Within HSE, Ag3TaS4 in Pmn21 is found to have a calculated smallest direct band-gap energy Eg,dir of 2.54 eV.